When Ta₄GeC₃ (P4̄3m, #215) (+1.5% axial strain along [001] at fixed cross-section) is calculated with LDA, the mean distance to the nearest neighbour is 2.138 Å, the shortest distance from Ge to its first shell of neighbours is 2.523 Å and the longest distance from Ge to its first shell of neighbours is 2.523 Å. We ran r²SCAN on gallium arsenide (constrained to the GaP lattice) and found that its mean distance to the nearest neighbour is 2.360 Å and its mean distance from the As site to its 4 nearest neighbours is 2.360 Å. We ran PBE on WFe₂Al (Fm3̄m, #225) (constrained to the NbFe₂Al lattice) and found that its mean distance to the nearest neighbour is 2.563 Å and its mean distance from the W site to its 8 nearest neighbours is 2.563 Å. We ran PBE on a sheet of V₃GeSe₈ (under an in-plane biaxial strain of +2.4%) and found that its mean distance to the nearest neighbour is 2.523 Å, its height between the outermost atoms is 3.001 Å, its shortest distance from Se to its first shell of neighbours is 2.508 Å and its longest distance from Se to its first shell of neighbours is 2.616 Å.